Simulation summary

| Compound | Space group | Case | Theory | Remark | Result |
|---|---|---|---|---|---|
| bare monoclinic ZrO2(-111) | - | C atom (bonded to 3 H and C) of intact adsorbed EtCOOH, coverage 0.75 per nm² | HSE06 ΔSCF on r2SCAN+rVV10 geometries | not checked against measurements; at best metastable, as a reacted form is lower; a bond of the surface opens | core-level C 1s binding-energy shift relative to C bonded to 3 H and C in gaseous EtCOOH -1.20 eV |
| reaction chd* → cyclo[CH2CHCHCHCHCH]* + H* on Rh(111) precovered with 1.9 (MeCp) per nm² | - | 1.57 nm² cell, chd: 1,3-cyclohexadiene | r2SCAN+rVV10//rev-vdW-DF2 | the same calculation in rev-vdW-DF2 missed its lab check on clean surfaces' barriers; the saddle is mainly another motion than the bond's breaking; the slab's lower magnetic state isn't used | ETS − EIS, with the adsorbed reactant as initial state 0.38 eV |
| zinc-blende InP | F-43m | Mg on In's site next to P on In's site, charge +1, atom: P with 4 P at 2.21 to 2.25 Å, part of the defect | PBEsol ΔSCF on r2SCAN geometries | such values missed their lab check, which had only other elements; one k-point can split like atoms by about 0.3 eV | P 2p core-electron binding energy shift (ΔCEBE) relative to the pristine lattice 3.15 eV |
| alpha-Al2O3 | R-3c | interstitial Pt, charge -1, spin 1/2, about C1 symmetry, nucleus: O with 3 Al at 1.81 to 1.99 Å and 1 Pt at 2.15 Å, 2.15 Å from the atom with the most spin | r2SCAN on HSE06 geometries | this charge is never the stable one | ¹⁷O quadrupole coupling constant 2.74 MHz; local spin population from Voronoi analysis 0.150 electrons |
| AlN(10-10), with one OH on each top Al and one H on each top N, after replacing 6.5 OH per nm² by Br | - | reaction OH(surface) + 1/2 Br2(g) → Br(surface) + 1/2 O2(g) + 1/2 H2(g), 0.93 nm² cell | rev-vdW-DF2//r2SCAN+rVV10 | not checked against measurements; the starting surface has a lower form | avg. reaction energy, zero to current coverage 2.15 eV |
| amorphous Ga-Zn oxide (Ga:Zn = 1:2) | - | Ga atom (with a share of the trapped electrons; neighbours O at 1.87, 1.89 and 1.99 Å; nearest metal Zn at 2.40 Å; 1.77 Å from the defect) at an O vacancy with one H 3.8 Å away (charge -1; as H on metal; the missing O was bonded to 2 Ga and 1 Zn; the metals nearest to the vacant site are Zn at 1.7 Å, Ga at 1.8 Å, Zn at 2.1 Å, Zn at 2.4 Å and Zn at 2.8 Å) | r²SCAN | such values missed their lab check; a learned potential made the glass; metals trap two of the electrons, and in HSE06 such forms are almost never as stable as charge +1 | ⁷¹Ga QCC (C_Q) -27.5 MHz; electric-field-gradient (EFG) asymmetry η 0.67 |
| wet-etch step in which aqueous F⁻ breaks the Si-Cl bond of Si(SiH3)3-Cl (a model cluster for silicon previously etched with a halogen) | - | explicit solvation by 3 further H2O, 1 mol dm⁻³ etchant, by an associative mechanism | B3LYP-D4/C-PCM | this method missed its lab check; rough, as its top isn't a saddle | Gibbs energy change at 25 °C on going from the structure at the foot of the ωB97M-V barrier to the one at its top 39.6 kJ/mol |
| interstitial O near the SiO2/4H-SiC interfaces on both polar faces (model 3) | - | 4.6 Å into the 4H-SiC from interface 1 (4H-SiC Si face (0001) against SiO2), q=0 bonding 1 C + 1 Si, q=-2 bonding 3 Si | HSE | one site in one model; a metastable level; this method missed its lab check; includes rebonding | optical charge-transition level from charge -2 to -1, relative to the 4H-SiC VBM 0.72 eV; E_rel (q: -2 → -1, after the vertical transition) 1.42 eV; offset ΔQ of the potential energy minima in the configuration coordinate diagram, -1/-2 7.5 amu^½ Å |
| pristine Ru(0001) | - | band of the C-C stretch of CH bonded to two C (mixed with the bend of CH bonded to two C and Ru; C-C stretch of CH bonded to two C and Ru; one mode per cell) at the reacting site before the step C5H5* + H* → CpH (earlier: CpH dissociates at a bond to H), cell area 1.0 nm² | rev-vdW-DF2 | not checked against measurements | IR intensity per cell with the field normal to the surface 0.0 km/mol |
| bare monoclinic-phase HfO2 (001) substrate | - | N atom (bonded to 2 C and Si) of intact adsorbed SiMe2(NMe2)2, at a coverage of 0.95/nm² | r2SCAN ΔSCF on r2SCAN+rVV10 geometries | not checked against measurements; the surface is metastable, as it has a lower form; a bond of the surface opens | N 1s binding energy shift relative to N bonded to 2 C and one Si in gas-phase SiMe2(NMe2)2 0.46 eV; initial-state contribution to the N 1s core-level shift relative to N bonded to 2 C and Si in gas-phase SiMe2(NMe2)2 1.45 eV; final-state screening contribution to the N 1s core-level shift vs N bound to 2 C and one Si in gaseous bis(dimethylamino)dimethylsilane -0.99 eV |
| alpha-quartz silicon(IV) oxide | P3221 | complex formed by substitutional carbon on the oxygen site and substitutional sulfur on the oxygen site, charge +1, spin 1/2, about C1 symmetry, nucleus: Si with 3 O at 1.61 Å and 1 C at 1.86 Å, 1.86 Å from the atom with the most spin | r2SCAN on HSE06 geometries | the isotropic part lacks core polarization | ²⁹Si isotropic hf coupling (Axx + Ayy + Azz)/3 42.0 MHz; anisotropic HF interaction constant b for ²⁹Si (defined by A∥ = a + 2b) 1.14 MHz |
| ordered Hf0.5Zr0.5O2 | Pc | complex formed by substitutional fluorine on the oxygen site and substitutional lanthanum on the zirconium site, polar orthorhombic phase, Hf and Zr in alternate (001) planes, charge +1, spin 1/2, on the O site with 2 Hf and 1 Zr at a mean 2.11 Å, about C1 symmetry, nucleus: O with 1 O at 2.07 Å, 1 Hf at 2.09 Å, 1 Zr at 2.12 Å and 1 La at 2.32 Å, with the most spin | HSE | a lower, rearranged state exists | Np↑ − Np↓ in the atom's PAW sphere 0.455 electrons |